DFT results

r2SCAN run on Al7 C1 in No. 123 finished: net spin moment = 0.0 μB/atom